Simulation summary

| formula | case | functional | Bader charge on O in the ground state [e] | Bader charge of O with the core hole (hole charge included) [e] | core-hole-induced increase in the adsorbate's Bader electron count (overestimates CT) |
|---|---|---|---|---|---|
| SiO₂(101) (α-cristobalite, single SiOH: 4.9 nm⁻²) | O atom (in a molecule with no bond to the surface; bonded to 2 H; accepting 2 H bonds from O, donating an H bond to O) of intact adsorbed H2O, adsorbed at a surface density of 0.61 × 10¹⁴ per cm² | r2SCAN on r2SCAN+rVV10 geometries | -1.28 | -1.11 | 0.14 |